low-density amorphous InGaZnO₄ (5.53 g/cm³), O atom (bonded to 1 In and 2 Ga; 3.75 Å from the defect) at an O vacancy (charge +2; the missing O was bonded to 2 In, 1 Ga and 1 Zn; nearest metals Ga at 2.0 Å, Zn at 2.0 Å, In at 2.2 Å, In at 2.7 Å and In at 2.8 Å)
functional: r2SCAN
remark: not checked against measurements; a learned potential made the glass; without the cell's charged background, about 0.2 eV higher per unit of positive charge; with the core hole its sign may differ
initial-state O 1s binding energy relative to the average for oxygen in the defect-free film: 0.08 eV
O 1s binding energy shift in the initial-state approximation, relative to the same atom without the defect: -0.05 eV